{"compound": "ErTb₂Tl₃Se₆", "space_group": "C2/m, #12", "method": "r2SCAN+rVV10", "Tl 6s electron count per atom (filled states)": 1.9, "Tl 6s-band center vs. VBM (occupied states) [eV]": -5.00, "Tl 6p electron count per atom (filled states)": 0.9, "Tb 5d electron count per atom (filled states)": 1.8, "Er 5d electron count per atom (filled states)": 1.8, "Se 4p electron count per atom (filled states)": 4.6}
{"compound": "Ta₇BiO₁₉", "space_group": "P6̄c2, #188", "method": "DFT-r2SCAN", "Bi 6s electron count per atom (filled states)": 1.9, "Bi 6s-band center vs. VBM (occupied states) [eV]": -7.93, "Bi 6p electron count per atom (filled states)": 1.1, "Bi 6p-band center vs. VBM (occupied states) [eV]": -3.58, "Ta 5d electron count per atom (filled states)": 2.3, "Ta 5d-band center vs. VBM (occupied states) [eV]": -3.87}
{"compound": "Zr11Co4Cu9", "space_group": "Cmmm", "method": "DFT-r2SCAN", "Zr 4d electron count per atom (filled states)": 3.2, "occupied Zr 4d band center relative to the Fermi level [eV]": -2.09, "Co 3d electron count per atom (filled states)": 7.9, "occupied Co 3d band center relative to the Fermi level [eV]": -1.90, "Cu 3d electron count per atom (filled states)": 9.7, "occupied Cu 3d band center relative to the Fermi level [eV]": -3.20}
{"compound": "Ga₂NiHo", "space_group": "Cmcm, #63", "method": "DFT-r2SCAN", "Ga 4p electron count per atom (filled states)": 2.3, "occupied Ga 4p band center relative to the Fermi level [eV]": -2.98}
{"compound": "UPb₂Ag₂S₆", "space_group": "C2/m, #12", "method": "r2SCAN+rVV10", "U 5f electron count per atom (filled states)": 2.8, "U 5f-band center vs. VBM (occupied states) [eV]": -1.33, "S 3p electron count per atom (filled states)": 4.5, "S 3p-band center vs. VBM (occupied states) [eV]": -2.49}
{"compound": "PtK₃P₂", "space_group": "C2/c, #15", "method": "r2SCAN+rVV10", "K 3p electron count per atom (filled states)": 6.0, "occupied K 3p band center relative to the Fermi level [eV]": -15.19, "Pt 5d electron count per atom (filled states)": 9.1, "occupied Pt 5d band center relative to the Fermi level [eV]": -2.84, "P 3p electron count per atom (filled states)": 4.0, "occupied P 3p band center relative to the Fermi level [eV]": -3.02}
{"compound": "Cs₂MnBr₄ (cesium tetrabromomanganate(II))", "space_group": "Pnma, #62", "method": "r2SCAN+U+rVV10", "Cs 5p electron count per atom (filled states)": 6.0, "Cs 5p-band center vs. VBM (occupied states) [eV]": -7.06, "Mn 3d electron count per atom (filled states)": 5.2, "Mn 3d-band center vs. VBM (occupied states) [eV]": -2.90, "Br 4p electron count per atom (filled states)": 5.7, "Br 4p-band center vs. VBM (occupied states) [eV]": -1.54}
{"compound": "Y2Pd3Ga4Al", "space_group": "P-4m2", "method": "DFT-r2SCAN", "Y 4d electron count per atom (filled states)": 1.9, "occupied Y 4d band center relative to the Fermi level [eV]": -2.31, "Pd 4d electron count per atom (filled states)": 9.2, "occupied Pd 4d band center relative to the Fermi level [eV]": -3.63, "Ga 4s electron count per atom (filled states)": 1.1, "occupied Ga 4s band center relative to the Fermi level [eV]": -6.88}
{"compound": "Zn₂Ag₃La₂", "space_group": "Cmcm, #63", "method": "DFT-r2SCAN", "Zn 3d electron count per atom (filled states)": 10, "occupied Zn 3d band center relative to the Fermi level [eV]": -7.42}
{"compound": "Au₂Pd₆B", "space_group": "Fm3̄m, #225", "method": "DFT-r2SCAN", "Pd 4d electron count per atom (filled states)": 9.3, "occupied Pd 4d band center relative to the Fermi level [eV]": -2.61, "Au 5d electron count per atom (filled states)": 9.7, "occupied Au 5d band center relative to the Fermi level [eV]": -3.84, "B 2p electron count per atom (filled states)": 2.2, "occupied B 2p band center relative to the Fermi level [eV]": -5.22}
{"compound": "AlGa₂Pd₄Y", "space_group": "R3̄m, #166", "method": "DFT-r2SCAN", "Y 4d electron count per atom (filled states)": 1.9, "occupied Y 4d band center relative to the Fermi level [eV]": -2.30, "Pd 4d electron count per atom (filled states)": 9.3, "occupied Pd 4d band center relative to the Fermi level [eV]": -3.70, "Ga 4s electron count per atom (filled states)": 1.1, "occupied Ga 4s band center relative to the Fermi level [eV]": -7.07}
{"compound": "Al₃RhSc₃Ge₂", "space_group": "P6̄2m, #189", "method": "DFT-r2SCAN", "Sc 3d electron count per atom (filled states)": 1.9, "occupied Sc 3d band center relative to the Fermi level [eV]": -2.37, "Rh 4d electron count per atom (filled states)": 8.4, "occupied Rh 4d band center relative to the Fermi level [eV]": -3.32, "Al 3p electron count per atom (filled states)": 2.3, "occupied Al 3p band center relative to the Fermi level [eV]": -3.93}